First-principles data

compound  case  method  remark  result
bare β-Ga2O3(010)  F atom (bonded to Ga of the surface) of reacted MoF6 (split into F4Mo (on Ga and O) and 2 × F (on Ga)), coverage 0.73 per nm²  r2SCAN ΔSCF on r2SCAN+rVV10 geometries  not checked against measurements; the surface is metastable, as it has a lower form; other products may be lower  F 1s XPS chemical shift referenced to the F atom bonded to Mo in the free MoF6 molecule -3.63 eV; initial-state term of ΔE_B(F 1s) relative to F attached to Mo in MoF6 gas -3.11 eV; electronic relaxation part of the fluorine 1s XPS shift, referenced to F attached to Mo in MoF6 vapour -0.52 eV
amorphous SiO2 with 2.1 OSiMe3 and 2.1 OH per nm²  F atom (bonded to Mo; one of 6 alike) of intact adsorbed MoF6, coverage 0.69 per nm²  HSE06 ΔSCF on r2SCAN+rVV10 geometries  not checked against measurements; one small patch, and a learned potential made the glass; the surface is metastable, as it has a lower form; at best metastable, as a reacted form is lower; less sure, as electrons probably drifted into a level that the hole pulls down  F 1s XPS chemical shift referenced to the F atom bonded to Mo in the free MoF6 molecule -2.25 eV